DFT results

Task: estimate the B3LYP-D4/C-PCM result for the third intermediate in the aqueous cleavage of the Si-N bond of Si(NH2)2F-NHSiH3 (a cluster model of silicon nitride) by HF2⁻ (4 further explicit waters, etchant at 1 mol/L, associative path; at this point: adduct).
Answer: Si-N distance (bond to the leaving group) 1.845 Å

Q: What does B3LYP-D4/C-PCM give for the first TS in the aqueous-phase, H₃PO₄-promoted hydrolysis of the Si-N bond of silicon nitride modeled as the cluster Si(NHSiH₃)(NH₂)₂-NHSiH₃ (3 further explicit waters, etchant at 1 mol/L, associative path; at this point: Si-O forms)?
A: The Si-N distance (bond to the leaving group) is 1.694 Å, the magnitude of the imaginary frequency is 46 cm-1, the Si-O distance (forming bond) is 2.708 Å and the angle between the forming bond and the bond to the leaving group is 81 degrees.

Q: What does ωB97X-D3(BJ) give for the reactant complex of the gas-phase reaction HN(CH3)2 + Si(OH)3(Si(OH)3) → SiH(OH)3 + Si(OH)3(N(CH3)2) (singlet; second reactant: a molecular model of an oxygen vacancy, which is an Si-Si bond; surface modeled: silica)?
A: The Si-N distance (bond that the reaction forms) is 3.61 Å and the Si-N Mayer bond order (bond that the reaction forms) is 0.00.

Q: What does B3LYP-D4/C-PCM give for the third intermediate in the aqueous cleavage of the Si-N bond of Si(NH2)3-N(SiH3)2 (a cluster model of silicon nitride) by water (helped by NH4⁺) (3 further explicit waters, etchant at 1 mol/L, associative path; at this point: adduct)?
A: The Si-N distance (bond to the leaving group) is 1.815 Å.

Task: estimate the B3LYP-D4/C-PCM result for the second intermediate minimum along the reaction coordinate for Si–N scission by HF in the water-solvated silicon nitride model cluster Si(OH)F₂-NHSiH₃ (3 further explicit waters, etchant at 1 mol/L, associative path; at this point: adduct).
Answer: Si-N distance (bond to the leaving group) 1.973 Å

Q: What does ωB97X-D3(BJ) give for the transition state of the gas-phase ligand exchange Ru(Me-amd)2(CO)2 + SiH2Cl2 → Ru(Me-amd)Cl(CO)2 + SiH2ClN(C(CH3)(NCH3))(CH3) (singlet path; Me-amd: N,N'-dimethylacetamidinate)?
A: The Si-N distance (forming bond) is 1.81 Å and the Si-N Mayer bond order (forming bond) is 0.79.

Task: estimate the B3LYP-D4/C-PCM result for the second intermediate in the aqueous cleavage of the Si-N bond of Si(OSiH3)2(NH2)-NHSiH3 (a cluster model of silicon oxynitride) by water (3 further explicit waters, in pure water, associative path; at this point: adduct).
Answer: Si-N distance (bond to the leaving group) 2.074 Å

Q: What does B3LYP-D4/C-PCM give for the first transition state in the aqueous cleavage of the Si-N bond of SiF-NH at a corner of the cage Si4(NH)6, whose other corners bear H (a cluster model of silicon nitride) by F⁻ (3 further explicit waters, etchant at 1 mol/L, associative path; at this point: Si-F forms)?
A: The Si-N distance (bond to the leaving group) is 1.745 Å, the magnitude of the imaginary frequency is 129 cm-1, the Si-F distance (forming bond) is 2.447 Å and the angle between the forming bond and the bond to the leaving group is 78 degrees.

Q: What does ωB97X-D3(BJ) give for the transition state of the gas-phase reaction Si(CH3)3(N(CH3)2) + cyclo[CH2SiH2CH2SiH2] → Si(CH3)3(CH2SiH2CH2SiH2N(CH3)2) (singlet path; second reactant: a molecular model of a carbosilane ring of two Si; surface modeled: a low-k organosilicate)?
A: The Si-N distance (breaking bond) is 1.89 Å, the Si-N Mayer bond order (breaking bond) is 0.69, the Si-C distance (breaking bond) is 2.50 Å, the Si-C Mayer bond order (breaking bond) is 0.37, the Si-C distance (forming bond) is 2.59 Å and the Si-C Mayer bond order (forming bond) is 0.35.

Task: estimate the B3LYP-D4/C-PCM result for transition state 2 of the Si(NH₂)₂(OH)-NH₂ + HF₂⁻ reaction in water (Si-N cleavage, silicon nitride cluster model) (3 further explicit waters, etchant at 1 mol/L, associative path; at this point: Si-N breaks).
Answer: Si-N distance (bond to the leaving group) 2.916 Å and magnitude of the imaginary frequency 80 cm-1

Q: What does B3LYP-D4/C-PCM give for the fourth transition state in the aqueous cleavage of the Si-N bond of Si(NH2)2F-NHSiH3 (a cluster model of silicon nitride) by water (helped by H2PO4⁻) (3 further explicit waters, etchant at 1 mol/L, associative path; at this point: H transfer)?
A: The Si-N distance (bond to the leaving group) is 1.746 Å and the magnitude of the imaginary frequency is 961 cm-1.

Task: estimate the B3LYP-D4/C-PCM result for the first intermediate in the aqueous cleavage of the Si-N bond of SiCl(OH)2-NHSiH3 (a cluster model of nitride with leftover Cl) by HF (3 further explicit waters, etchant at 1 mol/L, associative path; at this point: adduct).
Answer: Si-N distance (bond to the leaving group) 1.712 Å, Si-F distance (new bond) 1.719 Å and angle between the new bond and the bond to the leaving group 92 degrees

Task: estimate the B3LYP-D4/C-PCM result for the first transition structure in the reaction where the OH⁻ anion cleaves the Si–N bond of Si(NH₂)₂F–NHSiH₃ (a molecular model of silicon nitride) in water (4 further explicit waters, etchant at 1 mol/L, associative path; at this point: Si-O forms).
Answer: Si-N distance (bond to the leaving group) 1.711 Å, magnitude of the imaginary frequency 101 cm-1, Si-O distance (forming bond) 2.870 Å and angle between the forming bond and the bond to the leaving group 82 degrees

Task: estimate the B3LYP-D4/C-PCM result for the second transition state in the aqueous cleavage of the Si-N bond of Si(NH2)3-NH2 (a cluster model of silicon nitride) by H2O2 (keeping its O-O bond) (3 further explicit waters, etchant at 1 mol/L, associative path; at this point: Si-N breaks).
Answer: Si-N distance (bond to the leaving group) 2.783 Å and magnitude of the imaginary frequency 100 cm-1

Q: What does B3LYP-D4/C-PCM give for the third transition state in the aqueous cleavage of the Si-N bond of Si(OH)3-N(SiH3)2 (a cluster model of silicon nitride) by HF with H3PO4 (3 further explicit waters, etchant at 1 mol/L, its parts already together, associative path; at this point: H transfer)?
A: The Si-N distance (bond to the leaving group) is 1.814 Å and the magnitude of the imaginary frequency is 1008 cm-1.

Q: What does B3LYP-D4/C-PCM give for the first TS in the aqueous-phase, NH₃-promoted hydrolysis of the Si-N bond of silicon nitride modeled as the cluster Si(OH)₃-NH₂ (3 further explicit waters, etchant at 1 mol/L, associative path; at this point: Si-O forms and H transfer)?
A: The Si-N distance (bond to the leaving group) is 1.900 Å, the magnitude of the imaginary frequency is 166 cm-1, the Si-O distance (forming bond) is 2.291 Å and the angle between the forming bond and the bond to the leaving group is 172 degrees.